Simulation summary

Within LAK with a full core hole on r²SCAN geometries, an O atom (neighbours Zn at 1.89 Å (which has 3 O), Zn at 1.91 Å (3 O), Zn at 1.95 Å (4 O), Zn at 2.13 Å (4 O); 2.73 Å from the defect) at an O vacancy (charge +2; the missing O was bonded to 1 Ga and 2 Zn; nearest metals Ga at 2.3 Å, Zn at 2.4 Å, Zn at 2.9 Å, Ga at 2.9 Å and Ga at 3.1 Å) in amorphous Ga-Zn oxide (Ga:Zn = 1:1) (remark: such values missed their lab check; a learned potential made the glass) is found to have an O K-edge XANES onset shift (same atom, with defect minus without) of -0.16 eV and an O K-edge absorption centroid shift relative to the same atom without the defect of -0.07 eV.

Within r²SCAN with a full core hole, an O atom (neighbours Ga at 1.83 Å (which has 4 O), Ga at 1.86 Å (4 O), Ga at 1.94 Å (3 O); 3.0 Å from the defect) at an O vacancy (charge 0; the missing O was bonded to 1 In and 2 Ga; nearest metals Ga at 1.6 Å, Ga at 1.7 Å, In at 2.2 Å, In at 3.3 Å and Ga at 3.5 Å) in amorphous In-Ga oxide (In:Ga = 1:2) (remark: such values missed their lab check; a learned potential made the glass) is found to have an O K-edge XANES onset shift (same atom, with defect minus without) of -0.51 eV and an O K-edge absorption centroid shift relative to the same atom without the defect of -0.04 eV.

Within r²SCAN with a full core hole, an O atom (neighbours Zn at 1.84 Å (which has 3 O), Zn at 1.89 Å (4 O), Zn at 1.94 Å (4 O); 2.89 Å from the defect) at an O vacancy (charge 0; the missing O was bonded to 1 Ga and 2 Zn; nearest metals Ga at 1.6 Å, Zn at 1.7 Å, Zn at 2.4 Å, Zn at 2.8 Å and Zn at 2.8 Å) in a-Ga-Zn-O (cation ratio Ga:Zn = 1:5) (remark: such values missed their lab check; a learned potential made the glass) is found to have an O K-edge XANES onset shift (same atom, with defect minus without) of -0.37 eV and an O K-edge absorption centroid shift relative to the same atom without the defect of 0.02 eV.

An O atom (neighbours Ga at 1.89 Å (which has 4 O), Ga at 1.94 Å (5 O), Ga at 1.95 Å (4 O); 3.29 Å from the defect) at an O vacancy (charge +2; the missing O was bonded to 1 In and 2 Ga; nearest metals Ga at 2.1 Å, Ga at 2.3 Å, In at 3.2 Å, In at 3.4 Å and Ga at 3.5 Å) in a-InGaZnO (In:Ga:Zn = 1:2:1) was studied in r²SCAN with half a core hole (remark: such values missed their lab check; a learned potential made the glass; the structure isn't a minimum in HSE06; includes a lasting rearrangement of the glass), where its O K-edge XANES onset shift (same atom, with defect minus without) equals 0.23 eV and its O K-edge absorption centroid shift relative to the same atom without the defect equals 0.08 eV.

An O atom (neighbours In at 2.03 Å (which has 4 O), In at 2.11 Å (5 O), In at 2.13 Å (6 O); 3.08 Å from the defect) at an O vacancy (charge +2; the missing O was bonded to 2 In and 1 Ga; nearest metals Ga at 2.0 Å, In at 2.5 Å, In at 3.0 Å, In at 3.2 Å and Ga at 3.4 Å) in a-In-Ga-O (cation ratio In:Ga = 3:1) was studied in LAK with a full core hole on r²SCAN geometries (remark: such values missed their lab check; a learned potential made the glass; includes a lasting rearrangement of the glass), where its O K-edge XANES onset shift (same atom, with defect minus without) equals -0.80 eV and its O K-edge absorption centroid shift relative to the same atom without the defect equals 0.06 eV.

Within r²SCAN with a full core hole, the O atom (of those within 4 Å) whose 1s level changes most at an O vacancy (charge 0) in a-InGaZnO (In:Ga:Zn = 3:1:1) (remark: such values missed their lab check; a learned potential made the glass; some sites may ionize in a larger cell; some sites aren't minima in HSE06; some sites include a lasting rearrangement of the glass) is found to have an average defect-induced shift in the oxygen K-edge absorption onset over 31 sites, each referenced to the same atom without the defect of -0.33 eV, a lowest value over 31 sites of the oxygen K-edge X-ray absorption onset shift, referenced to the same atom without the defect of -0.95 eV, a displacement of the oxygen K-edge absorption threshold energy from the same atom's defect-free value, maximum over 31 sites of 0.22 eV, an O K-edge onset shift std. dev. (1σ, 31 sites) of 0.27 eV, a site-averaged O K-edge onset shift ΔE_onset for O bonded to 2 In and 1 Ga (3 sites, relative to the same atom in the defect-free cell) of -0.47 eV and a mean change in the O K-edge absorption threshold of each atom on introducing the defect, over the 3 O atoms bonded to 2 In, 1 Ga and 1 Zn of -0.30 eV.

An O atom (neighbours Ga at 1.82 Å (which has 4 O), Ga at 1.84 Å (4 O), Zn at 1.97 Å (3 O); 2.66 Å from the defect) at an O vacancy (charge 0; the missing O was bonded to 2 Ga and 2 Zn; nearest metals Ga at 1.2 Å, Zn at 1.8 Å, Zn at 1.9 Å, Ga at 2.6 Å and Ga at 2.9 Å) in InGaZnO4 (amorphous, low density, 5.53 g/cm³) was studied in r²SCAN with a full core hole (remark: such values missed their lab check; a learned potential made the glass), where its O K-edge XANES onset shift (same atom, with defect minus without) equals 0.03 eV and its O K-edge absorption centroid shift relative to the same atom without the defect equals -0.12 eV.

Within LAK with a full core hole on r²SCAN geometries, an O atom (neighbours Ga at 1.88 Å (which has 4 O), In at 2.13 Å (5 O), In at 2.23 Å (5 O), In at 2.53 Å (6 O); 1.82 Å from the defect) at an O vacancy (charge +2; the missing O was bonded to 1 In and 2 Ga; nearest metals Ga at 2.1 Å, Ga at 2.2 Å, In at 2.3 Å, Ga at 3.2 Å and In at 3.5 Å) in a-In-Ga-O (cation ratio In:Ga = 2:1) (remark: such values missed their lab check; a learned potential made the glass) is found to have an O K-edge XANES onset shift (same atom, with defect minus without) of 0.45 eV and an O K-edge absorption centroid shift relative to the same atom without the defect of -0.47 eV.

Within r²SCAN with half a core hole, a hydroxyl's O at interstitial H (charge +1) in amorphous Ga-Zn oxide (Ga:Zn = 2:1) (remark: such values missed their lab check; a learned potential made the glass; some sites include a lasting rearrangement of the glass) is found to have a shift of the O K-edge absorption onset relative to the same atom without the defect, mean over the 12 sites bonded to 2 Ga of 1.69 eV, a site-averaged O K-edge onset shift ΔE_onset for O bonded to 1 Ga and 1 Zn (10 sites, relative to the same atom in the defect-free cell) of 1.69 eV, a site-averaged O K-edge onset shift ΔE_onset for O bonded to 1 Ga and 2 Zn (8 sites, relative to the same atom in the defect-free cell) of 2.24 eV, an O K-edge XAS center-of-mass shift vs. the same atom with no defect (avg. of 32 sites) of 1.26 eV, a change in centroid energy of an atom's O K-edge absorption on introducing the defect, lowest of 32 sites of 0.70 eV and a shift in the centre of gravity of the O K-edge absorption with respect to the same atom in the absence of the defect, maximum across 32 sites of 1.80 eV.

An O atom (neighbours Zn at 2.00 Å (which has 4 O), In at 2.03 Å (5 O), In at 2.23 Å (6 O), In at 2.39 Å (6 O); 2.11 Å from the defect) at an O vacancy (charge +2; the missing O was bonded to 4 In; nearest metals In at 1.8 Å, In at 2.4 Å, In at 2.9 Å, In at 3.0 Å and Zn at 3.2 Å) in a-In-Zn-O (cation ratio In:Zn = 5:1) was studied in r²SCAN with half a core hole (remark: such values missed their lab check; a learned potential made the glass), where its O K-edge XANES onset shift (same atom, with defect minus without) equals -0.40 eV and its O K-edge absorption centroid shift relative to the same atom without the defect equals -0.46 eV.

An O atom (neighbours Zn at 1.95 Å (which has 3 O), Zn at 1.96 Å (4 O), Zn at 1.98 Å (5 O), Zn at 1.99 Å (4 O); 2.65 Å from the defect) at an O vacancy (charge 0; the missing O was bonded to 1 Ga and 3 Zn; nearest metals Zn at 1.4 Å, Ga at 1.7 Å, Zn at 1.9 Å, Zn at 2.4 Å and Zn at 3.4 Å) in amorphous Ga-Zn oxide (Ga:Zn = 1:2) was studied in r²SCAN with a full core hole (remark: such values missed their lab check; a learned potential made the glass), where its O K-edge XANES onset shift (same atom, with defect minus without) equals -0.22 eV and its O K-edge absorption centroid shift relative to the same atom without the defect equals -0.02 eV.

Within r²SCAN with half a core hole, an O atom (neighbours Zn at 1.96 Å (which has 4 O), In at 2.06 Å (5 O), In at 2.10 Å (5 O); 2.63 Å from the defect) at an O vacancy (charge 0; the missing O was bonded to 2 Ga and 1 Zn; nearest metals Ga at 1.5 Å, Zn at 1.8 Å, In at 2.5 Å, Ga at 3.0 Å and Zn at 3.2 Å) in a-InGaZnO (In:Ga:Zn = 2:3:1) (remark: such values missed their lab check; a learned potential made the glass) is found to have an O K-edge XANES onset shift (same atom, with defect minus without) of -0.85 eV and an O K-edge absorption centroid shift relative to the same atom without the defect of -0.30 eV.

The O atom (of those within 4 Å) whose 1s level changes most at an O vacancy (charge +2) in a-InGaZnO (In:Ga:Zn = 1:3:6) was studied in r²SCAN with a full core hole (remark: such values missed their lab check; a learned potential made the glass; some sites aren't minima in HSE06; most sites include a lasting rearrangement of the glass), where its average defect-induced shift in the oxygen K-edge absorption onset over 37 sites, each referenced to the same atom without the defect equals -0.13 eV, its lowest value over 37 sites of the oxygen K-edge X-ray absorption onset shift, referenced to the same atom without the defect equals -1.17 eV, its displacement of the oxygen K-edge absorption threshold energy from the same atom's defect-free value, maximum over 37 sites equals 0.44 eV, its O K-edge onset shift std. dev. (1σ, 37 sites) equals 0.42 eV, its site-averaged O K-edge onset shift ΔE_onset for O bonded to 2 Ga and 1 Zn (4 sites, relative to the same atom in the defect-free cell) equals -0.17 eV and its site-averaged O K-edge onset shift ΔE_onset for O bonded to 2 Ga and 2 Zn (3 sites, relative to the same atom in the defect-free cell) equals 0.24 eV.

An O atom (neighbours Zn at 1.96 Å (which has 4 O), In at 2.16 Å (5 O), In at 2.31 Å (5 O), In at 2.38 Å (6 O); 2.37 Å from the defect) at an O vacancy (charge +2; the missing O was bonded to 4 In; nearest metals In at 2.0 Å, In at 2.1 Å, In at 2.3 Å, In at 2.6 Å and In at 3.4 Å) in a-In-Zn-O (cation ratio In:Zn = 2:1) was studied in LAK with a full core hole on r²SCAN geometries (remark: such values missed their lab check; a learned potential made the glass), where its O K-edge XANES onset shift (same atom, with defect minus without) equals -0.33 eV and its O K-edge absorption centroid shift relative to the same atom without the defect equals 0.08 eV.

An O atom (neighbours Ga at 1.85 Å (which has 4 O), In at 2.19 Å (6 O), In at 2.22 Å (4 O); 3.24 Å from the defect) at an O vacancy (charge 0; the missing O was bonded to 3 In and 1 Zn; nearest metals In at 1.9 Å, Zn at 1.9 Å, In at 2.1 Å, In at 3.2 Å and Zn at 3.5 Å) in a-InGaZnO (In:Ga:Zn = 3:2:1) was studied in r²SCAN with half a core hole (remark: such values missed their lab check; a learned potential made the glass; it may ionize in a larger cell), where its O K-edge XANES onset shift (same atom, with defect minus without) equals -0.30 eV and its O K-edge absorption centroid shift relative to the same atom without the defect equals -0.07 eV.

An O atom (neighbours Ga at 1.85 Å (which has 4 O), Zn at 1.99 Å (4 O), In at 2.07 Å (4 O); 2.1 Å from the defect) at an O vacancy (charge +2; the missing O was bonded to 2 In and 1 Zn; nearest metals In at 2.5 Å, In at 2.5 Å, Zn at 2.6 Å, Ga at 2.7 Å and Ga at 3.4 Å) in a-InGaZnO (In:Ga:Zn = 2:1:1) was studied in r²SCAN with half a core hole (remark: such values missed their lab check; a learned potential made the glass), where its O K-edge XANES onset shift (same atom, with defect minus without) equals -0.02 eV and its O K-edge absorption centroid shift relative to the same atom without the defect equals 0.26 eV.